Calculated properties

| Compound | Symmetry | Functional | Reflectance (450 nm) [%] | Reflectance (550 nm) [%] | Reflectance (633 nm) [%] | Reflectance (650 nm) [%] |
|---|---|---|---|---|---|---|
| BaNi$_2$Cu$_3$ | Cmcm | r2SCAN | 50 | 55 | 57 | 57 |
| YPdPtIn | P-3m1 | r2SCAN | 42 | 45 | 55 | 57 |
| CaVNiP$_2$ | I$\bar{4}$m2 | r2SCAN | 36 | 45 | 46 | 44 |
| YZr2Ga | Cmcm | r2SCAN | 52 | 47 | 55 | 57 |
| Ca$_3$Mg$_7$Zn$_2$ | R$\bar{3}$m | r2SCAN | 69 | 73 | 77 | 77 |
| BaRu$_2$Ga$_2$B | P4/mmm | r2SCAN | 42 | 38 | 43 | 43 |
| MgPd$_2$Si | Pnma | r2SCAN | 50 | 53 | 58 | 58 |
| Sc$_4$BSeS$_2$ | I$\bar{4}$m2 | r2SCAN | 32 | 32 | 33 | 34 |
| PdCu4 | P42/m | r2SCAN | 58 | 63 | 68 | 68 |
| Cr$_2$ZnC | P6$_3$/mmc | r2SCAN | 50 | 53 | 53 | 53 |
| Sc$_{12}$NbC$_7$ | R$\bar{3}$ | r2SCAN | 33 | 42 | 42 | 43 |
| Sr2ZnIn4Ga3 | P-4m2 | r2SCAN | 62 | 61 | 60 | 60 |